Calculated properties

| Crystal | Symmetry | Functional | Remark | Calculated bandgap energy [eV] |
|---|---|---|---|---|
| intermetallic Hf₂Pt₉In | P4/mmm, no. 123 | r2SCAN | - | 0.0 |
| Sr2Cu(PO4)2 | C2/m | HSE06 | - | 4.2 |
| Na2RhTeO6 | R3 | HSE06 | - | 2.1 |
| intermetallic AgAuZn | P6̄m2, no. 187 | r2SCAN | - | 0.0 |
| Tl2Ag2GeTe4 | Fmm2 | HSE06 | - | 0.7 |
| Nd₂Pr₂NBr₂Cl₃ | C2/m, no. 12 | HSE06 | 4f levels left out | 0.0 |
| intermetallic FeNiPt₆ | P4/mmm, no. 123 | HSE06 | - | 0.0 |
| Ca₄SiN₄ | P2₁/c, no. 14 | HSE06 | - | 2.5 |